Calculated properties

1. amorphous SiO$_2$ terminated with free OH groups at 1.4 per nm², etch step (*O)2SiF2 + HF(g) + H2O(g) → (*O)SiF3 + *OH + H2O(g) (HF breaking the Si-O back bond, with H2O as the proton's relay; once the site has reacted with 1 HF), cleavage of the 1.61 Å bond of the Si initially coordinated by F at 1.58 and 1.58 Å and O at 1.59 and 1.61 Å, cell area 1.45 nm²: HSE06-D3(BJ)//r2SCAN+rVV10 (remark: not checked against measurements; one patch of a glass that a learned potential made; one site of one small amorphous model; the surface is metastable, as it has a lower form) co-adsorption energy of the two reactant molecules (negative if bound) -1.21 eV, final-state energy relative to the separated reactants (products still adsorbed) -1.36 eV